Simulation summary

crystal  symmetry  method  result  observed
Cr6AlSi2B6  Cmmm  PBEsol  mass per unit volume 5.75 g cm⁻³; formation energy ΔEcp relative to the most competing phases 18 meV atom⁻¹; Fermi-level density of states 0.31 per eV per atom  -
Hf₇Ge₂N₁₀  P-3m1, trigonal  r2SCAN  mass per unit volume 11.38 g cm⁻³; formation energy ΔEcp relative to the most competing phases 185 meV atom⁻¹; E_coh 6.71 eV/atom; Fermi-level density of states 0.21 per eV per atom  -
WAlSr₂O₆  Fm-3m, cubic  r2SCAN  mass per unit volume 6.89 g cm⁻³; formation energy ΔEcp relative to the most competing phases 45 meV atom⁻¹; E_coh 6.22 eV/atom; Fermi-level density of states 0.33 per eV per atom  -
Nb₂ZrO  P4/nmm, tetragonal  r2SCAN  mass per unit volume 8.00 g cm⁻³; formation energy ΔEcp relative to the most competing phases 106 meV atom⁻¹; E_coh 6.70 eV/atom; Fermi-level density of states 0.86 per eV per atom  -
Cd6InSb4I3  R3  r2SCAN  mass per unit volume 5.25 g cm⁻³; formation energy ΔEcp relative to the most competing phases 12 meV atom⁻¹; E_coh 1.95 eV/atom  -
FeCrB₄  Pmmn, orthorhombic  r2SCAN  mass per unit volume 5.37 g cm⁻³; formation energy ΔEcp relative to the most competing phases 133 meV atom⁻¹; E_coh 5.64 eV/atom; Fermi-level density of states 0.26 per eV per atom  -
Ac3Au3Sb4  I-43d  r2SCAN  mass per unit volume 10.23 g cm⁻³; formation energy ΔEcp relative to the most competing phases -90 meV atom⁻¹; E_coh 4.18 eV/atom  -
Zn₂Sc  P6₃/mmc, hexagonal  PBEsol  mass per unit volume 6.02 g cm⁻³; Fermi-level density of states 0.95 per eV per atom  -
YCa₃Te₄  P4/mmm, tetragonal  r2SCAN  mass per unit volume 4.76 g cm⁻³; formation energy ΔEcp relative to the most competing phases 20 meV atom⁻¹; E_coh 4.24 eV/atom; Fermi-level density of states 0.24 per eV per atom  -
Si₂As₂Te₅  P-3m1, trigonal  r2SCAN+D4  mass per unit volume 5.90 g cm⁻³; formation energy ΔEcp relative to the most competing phases 186 meV atom⁻¹; Fermi-level density of states 0.06 per eV per atom  -
Ca2Sc2Hf5Ni6Sn5Bi2Te2  I-4m2  r2SCAN  mass per unit volume 8.55 g cm⁻³; E_coh 4.94 eV/atom; Fermi-level density of states 0.066 per eV per atom  -
AlN  P63mc  r2SCAN  mass per unit volume 2.21 g cm⁻³; formation energy ΔEcp relative to the most competing phases 577 meV atom⁻¹; E_coh 5.24 eV/atom  AlN (wurtzite, P63mc): density = 3.3 g/cm³ (298 K), cohesive energy = 5.8 eV per atom
Nb₂TaTiC₂N₂  R-3m, rhombohedral  r2SCAN  mass per unit volume 9.08 g cm⁻³; formation energy ΔEcp relative to the most competing phases 65 meV atom⁻¹; E_coh 7.39 eV/atom; Fermi-level density of states 0.37 per eV per atom  -
Be₁₁Si₇O₂₂N₂  P1, triclinic  r2SCAN  mass per unit volume 2.98 g cm⁻³; formation energy ΔEcp relative to the most competing phases 32 meV atom⁻¹; E_coh 6.33 eV/atom  -
AuPd₂Ra₂  Cmce, orthorhombic  PBEsol  mass per unit volume 10.73 g cm⁻³; formation energy ΔEcp relative to the most competing phases 20 meV atom⁻¹; Fermi-level density of states 0.59 per eV per atom  -
ordered LiMg₀.₅Hg₀.₅P  I-42d, tetragonal  r2SCAN  mass per unit volume 4.52 g cm⁻³; formation energy ΔEcp relative to the most competing phases 32 meV atom⁻¹; E_coh 2.64 eV/atom  -
ScMnCo4Al2  P4/mmm  r2SCAN  mass per unit volume 6.49 g cm⁻³; E_coh 4.54 eV/atom; Fermi-level density of states 0.164 per eV per atom  -
Al₃PdO₆H₂  P-3m1, trigonal  r2SCAN  mass per unit volume 4.63 g cm⁻³; formation energy ΔEcp relative to the most competing phases 25 meV atom⁻¹; E_coh 5.43 eV/atom; Fermi-level density of states 0.04 per eV per atom  -
β-V₂O₅  -  r2SCAN+rVV10  mass per unit volume 3.87 g cm⁻³; formation energy ΔEcp relative to the most competing phases 16 meV atom⁻¹; E_coh 5.94 eV/atom  V2O5 (Pmmn): cohesive energy = 5.6292 eV per atom (0 K); V2O5 (shcherbinaite, Pmmn): density = 3.36 g/cm³ (synthetic)
WCa₂BaO₆  R3, rhombohedral  r2SCAN+U  mass per unit volume 5.80 g cm⁻³; formation energy ΔEcp relative to the most competing phases 42 meV atom⁻¹  -
BeSi2O5  P2/c  r2SCAN  mass per unit volume 2.60 g cm⁻³; formation energy ΔEcp relative to the most competing phases 30 meV atom⁻¹; E_coh 6.40 eV/atom  -
Ta₂O₅  C2, monoclinic  r2SCAN+rVV10  mass per unit volume 9.61 g cm⁻³; formation energy ΔEcp relative to the most competing phases 401 meV atom⁻¹; E_coh 7.15 eV/atom  Ta2O5 (phase not stated): density = 8.2 g/cm³ (given as specific gravity), cohesive energy = 7.16 eV per atom (atomization enthalpy at 298 K, from measured heats, thermochemical cycle)
In₅AsSe₆  C2, monoclinic  r2SCAN+rVV10  mass per unit volume 5.37 g cm⁻³; formation energy ΔEcp relative to the most competing phases 15 meV atom⁻¹; E_coh 3.32 eV/atom  -
Ga₄Na₁₆GeTe₁₂  I23, cubic  r2SCAN  mass per unit volume 3.90 g cm⁻³; formation energy ΔEcp relative to the most competing phases 63 meV atom⁻¹; E_coh 2.69 eV/atom  -